Calculated properties

According to DFT-r2SCAN, Ga diffusion along the coincidence interface of Cu(111) with N-terminated WC-type TaN(0001) (matched at 4:3 surface cells, rotated by 30°, TaN strained by -0.6% and -0.6%) (remark: this method missed its lab check; an idealized interface) has a vacancy-mediated migration barrier of substitutional Ga on Cu sites along [-101], as an Ga–vacancy pair of 0.70 eV and a vacancy-mediated migration barrier of substitutional Ga on Cu sites along [1-21], as an Ga–vacancy pair of 0.70 eV.
At the DFT-PBEsol level, Ga diffusion within the Σ5 symmetric tilt grain boundary with (210) boundary plane and [001] tilt axis in fcc Cu (remark: the same calculation in r2SCAN missed its lab check) shows a vacancy-mediated migration barrier of substitutional Ga on Cu sites along [001], as an Ga–vacancy pair of 0.53 eV, a vacancy-mediated migration barrier of substitutional Ga on Cu sites along [1-20], as an Ga–vacancy pair of 0.53 eV and a Ga interstitial(cy) migration barrier along [001] of 0.65 eV.